Calculated properties

Formula, Space group, Functional, max. Γ phonon freq. (computed cell) [cm-1]
B5N3As2, "Amm2, no. 38", PET-OMAD-S (machine-learned potential), 1407
Ge2F2IBr, "Cc, no. 9", r²SCAN+rVV10, 503.2